{"compound": "half-Heusler TiIrAs", "method": "r2SCAN", "magnetic moment per atom [μB/atom]": 0.00}
{"compound": "Li2MnCrO4", "space_group": "C2/c", "method": "PBE+U", "magnetic moment per atom [μB/atom]": 0.00}
{"compound": "Rb2ZnSiTe4", "space_group": "I-42m, #121", "method": "r2SCAN", "magnetic moment per atom [μB/atom]": 0.00}
{"compound": "potassium tetrahydroaluminate (KAlH4)", "space_group": "I4_1/a, #88", "method": "PBE", "magnetic moment per atom [μB/atom]": 0.00}
{"compound": "RbK2GaBi2", "space_group": "Ibam", "method": "r2SCAN+rVV10", "magnetic moment per atom [μB/atom]": 0.00}
{"compound": "tolbachite (copper dichloride)", "space_group": "C2/m, #12", "method": "r2SCAN+D4", "magnetic moment per atom [μB/atom]": 0.00}
{"compound": "AsSeI", "space_group": "P2_1/m, #11", "method": "PBE", "magnetic moment per atom [μB/atom]": 0.00}
{"compound": "CsBC2O6", "space_group": "Cc, #9", "method": "PBE", "magnetic moment per atom [μB/atom]": 0.00}
{"compound": "indium oxide iodide (InOI)", "space_group": "Pmmn, #59", "method": "r2SCAN+rVV10", "magnetic moment per atom [μB/atom]": 0.00}
{"compound": "NaGaSe2", "space_group": "I-42d, #122", "method": "PBE", "magnetic moment per atom [μB/atom]": 0.00}
{"compound": "TlMnP3O9", "space_group": "Pnma, #62", "method": "r2SCAN", "magnetic moment per atom [μB/atom]": 0.00}
{"compound": "Fe2SiS4", "space_group": "Fd-3m", "method": "r2SCAN", "remark": "the magnetic order is undecided", "magnetic moment per atom [μB/atom]": 0.00}
{"compound": "tetragonal lithium metaborate", "method": "BEEF-vdW", "magnetic moment per atom [μB/atom]": 0.00}
{"compound": "Y6CoBi2", "space_group": "P-62m", "method": "r2SCAN", "magnetic moment per atom [μB/atom]": 0.39}
{"compound": "CrMoF6", "space_group": "P321, #150", "method": "r2SCAN+U", "magnetic moment per atom [μB/atom]": 0.00}
{"compound": "Cs2TiVCl6", "space_group": "P-3m1, #164", "method": "r2SCAN+U+rVV10", "magnetic moment per atom [μB/atom]": 0.00}